Calculated properties

Task: estimate the r2SCAN+rVV10 result for the etch step (*Ge)2(*GeH)Ge(OH) + HF(g) → (*Ge)2GeF(OH) + *GeH2 (HF breaking the Ge-Ge dimer bond) on H-terminated Ge(100)-(2×1) (one H per dimer atom) (simulation cell of 1.28 nm²).
Answer: new Ge-F bond length in the product 1.76 Å and new Ge-H bond length in the product 1.53 Å

Task: estimate the r2SCAN-D4//ωB97X-D3(BJ) result for the gas-phase dissociative electron attachment e⁻ + WCl4(OiPr)2 → WCl3(OiPr)2⁻ + Cl (remark: not checked against measurements).
Answer: thermodynamic threshold energy at 0 K 0.92 eV

Q: What does DD-PBE0 on HSE06 geometries give for a nearest-neighbor Nb<sub>Zr</sub>–V<sub>O</sub> pair in monoclinic ZrO<sub>2</sub> (charge +2, spin 1/2, on the O site with 3 Zr at a mean 2.09 Å, about C1 symmetry, nucleus: Zr with 7 O at 2.05 to 2.28 Å, 3.4 Å from the atom with the most spin) (remark: not checked against measurements)?
A: The ⁹¹Zr quadrupole coupling constant C<sub>Q</sub> is -31.1 MHz.

Q: What does PBEsol on r2SCAN geometries give for Nb migration by the vacancy mechanism in RuAl (Pm-3m) (starting from Nb on Ru's site and a vacancy of Ru, whose lowest pair has Nb moved to Al's site) (remark: the same calculation in r2SCAN missed its lab check; an upper bound)?
A: The activation energy for diffusion with a frozen-in vacancy concentration is 2.25 eV.

Q: What does G0W0@ωB97X-D3(BJ)//ωB97X-D3(BJ) give for gaseous NiF(iPr-amd) (name: (N,N'-diisopropylacetamidinato)fluoronickel) (remark: not checked against measurements)?
A: The binding energy of the occupied level numbered 43 from the HOMO, degenerate sets counted once is 22.5 eV, the binding energy of the occupied level numbered 44 from the HOMO, degenerate sets counted once is 23.7 eV, the binding energy of the occupied level numbered 45 from the HOMO, degenerate sets counted once is 23.9 eV, the binding energy of the occupied level numbered 46 from the HOMO, degenerate sets counted once is 25.2 eV, the binding energy of the occupied level numbered 47 from the HOMO, degenerate sets counted once is 27.1 eV and the binding energy of the occupied level numbered 48 from the HOMO, degenerate sets counted once is 29.4 eV.

Q: What does r2SCAN give for B-substituted GaN (P63mc, Ga-site dopant fraction 1.39%, dopant density 6.1×10²⁰ cm⁻³) (periodically repeated neutral dopants, lattice constants fixed at the undoped r2SCAN values, no SOC) (remark: not checked against measurements)?
A: The E<sub>V</sub>(doped) − E<sub>V</sub>(undoped) with the host cores aligned is 0.007 eV, the fraction of spectral weight preserved at the valence band edge is 98 %, the percentage contribution of boron to the valence band maximum (VBM) is 0.1 %, the doping-induced conduction band edge shift (aligned at the host cores) is -0.015 eV, the band-unfolding weight of the CBM state is 99 % and the atom-projected weight of B at the conduction band edge E<sub>C</sub> is 0.4 %.

Q: What does PBEsol at r2SCAN's lattice give for a nearest-neighbor N<sub>O</sub>–P<sub>Ge</sub> pair in hexagonal GeO<sub>2</sub> (charge 0, C1 symmetry, local vibrational mode: the 3rd highest of 7, shared by the defect's P and N, in a phonon gap) (remark: its lab check passed, but had no case like this)?
A: The wave number within the harmonic approximation is 708 cm^-1.

Task: estimate the harmonic transition-state theory on RPBE//rev-vdW-DF2 result for the CHCCHCHCHO* + O* → CHCCHCHCO* + OH* step on the (111) surface of Pt.
Answer: log10 of the forward rate coefficient in s⁻¹ per surface site at 200 °C, for unit coverages of the reactants 2.8, log10 of the forward rate coefficient in s⁻¹ per surface site at 300 °C, for unit coverages of the reactants 4.7, log10 of the forward rate coefficient in s⁻¹ per surface site at 400 °C, for unit coverages of the reactants 6.1 and log₁₀(k_−1/s⁻¹), reverse step, per site with θ = 1 for each reacting adsorbate, T = 300 °C -3.6

Q: What does rev-vdW-DF2 give for the reaction SiH2(CH3)2* → SiH2CH3* + CH3* on W(110) (remark: this method missed its lab check; it probably has a faster way to split)?
A: The E<sub>TS</sub> − E<sub>IS</sub>, with the adsorbed reactant as initial state is 0.43 eV and the transition-state energy relative to the gas-phase reactant is -1.88 eV.

Q: What does LC-ωPBE-D3(BJ)/SMD//B3LYP-D4 give for the aqueous-phase H<sub>2</sub>O<sub>2</sub> oxidation of the Si(OH)<sub>3</sub>-SiH(SiH<sub>3</sub>)<sub>2</sub> cluster model of Si at its Si-Si bond (reactants plus 3 explicit H2O, etchant conc. 1 M, multistep oxidative route) (remark: this method missed its lab check)?
A: The maximum Gibbs energy rise from the reactants or any minimum to a later transition state at 25 °C is 125.3 kJ mol⁻¹ and the log10 of the reaction rate per bond in 1/s from the Eyring equation at 25 °C with 1 M etchant is -9.2.

Task: estimate the r2SCAN on HSE06 geometries result for a nearest-neighbor As<sub>Si</sub>–Sn<sub>Si</sub> pair in quartz (SiO<sub>2</sub>) (P3<sub>2</sub>21, #154) (charge 0, spin 1/2, about C1 symmetry, nucleus: As with 4 O at 1.74 to 1.83 Å, part of the defect and with the most spin) (remark: this charge is never the stable one).
Answer: arsenic-75 quadrupolar coupling constant C<sub>Q</sub> -88.3 MHz and net unpaired spin inside the atomic Voronoi polyhedron 0.420 electrons

Q: What does r2SCAN give for a nearest-neighbor Ag<sub>Zn</sub>–Na<sub>Zn</sub> pair in wurtzite ZnO (charge -1, Cs symmetry, atom: the defect's Na, with 4 O as neighbours)?
A: The maximum eigenvalue of the atom's 3×3 on-site Hessian block (all other atoms frozen) is 7.27 eV/Å², the on-site IFC (intermediate axis, other atoms fixed) is 6.62 eV/Å² and the on-site IFC (softest axis, other atoms fixed) is 6.05 eV/Å².